First-principles data

| Crystal | Space group | Case | Functional | Remark | Surface energy [J/m²] |
|---|---|---|---|---|---|
| ZnCd2BeAs8 | P1, triclinic | (111) slab | r2SCAN+rVV10 | may be polar | 0.70 |